DFT results

formula, case, functional, remark, result
"crystalline TaAlC2 gate on a-HfSiO4, with 7 interfacial O atoms per nm²", -, r²SCAN with HSE06 band edges, a learned potential made the glass; doubtful, EF − Ev at the interface 4.41 eV
Ru(0001)/SrSnO3(001) interface, -, r²SCAN+rVV10 with HSE06 band edges, the interface didn't stay intact, Ec − EF at the interface 0.25 eV
"Gd3Si5/Si(100) interface, with Y segregation", -, r²SCAN with HSE06 band edges, this method failed its lab check; 4f levels left out, Ec − EF at the interface 0.29 eV; EF − Ev at the interface 0.83 eV
ZnO(11-20)/K3P(10-10) interface, -, r²SCAN+rVV10 with HSE06 band edges, -, Ev(film) - Ev(substrate) -2.35 eV; Ec(film) - Ec(substrate) -0.70 eV
"crystalline Ta3ZrN4 gate on a-HfO2, with 4.5 interfacial O atoms per nm²", -, r²SCAN with HSE06 band edges, a learned potential made the glass; doubtful, EF − Ev at the interface 3.498 eV
Pt replacing Ti at the interface between C49-TiSi2(021) and Si(110), 1.19×10¹⁴ per cm², HSE06, another sort of site lies lower; a nearly equal site gives another shift; an idealized interface; the same calculation in r2SCAN failed its lab check, ΔΦBn (doped − undoped) -0.05 eV
amorphous HfSiO4 on monolayer WSe2, -, dielectric-dependent PBE0, a learned potential made the glass; this method failed its lab check, computed dielectric film band gap (Eg) 7.560 eV
TiPt8/AlN(0001) interface, -, r²SCAN with HSE06 band edges, this method failed its lab check, Ec − EF at the interface 3.12 eV; EF − Ev at the interface 2.49 eV
Au3Zn/Si(111) interface, -, r2SCAN, -, interfacial energy γ 0.53 J m-2
a-Be0.7Si0.3O1.3 on top of WS2 monolayer, -, dielectric-dependent PBE0, a learned potential made the glass; this method failed its lab check, computed dielectric film band gap (Eg) 8.556 eV
"CoSi2/Si(111) interface, with F segregation", -, r²SCAN with HSE06 band edges, this method failed its lab check, Ec − EF at the interface 0.20 eV; EF − Ev at the interface 0.92 eV
a-Si0.7P0.3O2.15 on top of WSe2 monolayer, -, r²SCAN with hybrid band edges, a learned potential made the glass; this method failed its lab check, CBO (insulator minus the semiconductor) 2.41 eV; VBO (barrier for holes from the semiconductor into the insulator) 5.197 eV
CoAl(110) on CoSi2(111) (fluorite structure), -, r²SCAN+rVV10, -, interface separation energy 3.56 J m-2; adhesion work (no more than twice the surface energy of the metal) 3.56 J m-2; contact angle θ 71 degrees; equilibrium interfacial distance d0 1.84 Å
SiO2(101) [I-42d]/ZrSiO4(110) interface, -, r²SCAN+rVV10 with HSE06 band edges, -, Ev(film) - Ev(substrate) -0.13 eV; Ec(film) - Ec(substrate) 1.21 eV
F-43m NbRuSb(110) on P-4m2 AlInAs2(100) [zincblende (110)], -, r²SCAN+rVV10 with HSE06 band edges, -, Ev(film) - Ev(substrate) 0.85 eV; Ec(film) - Ec(substrate) 0.45 eV
Nb3Ge(110)/Lu2WO6(001) interface, -, r²SCAN+rVV10, -, minimum atom–atom distance between film and substrate 2.04 Å; dipole potential step across the interface -0.34 eV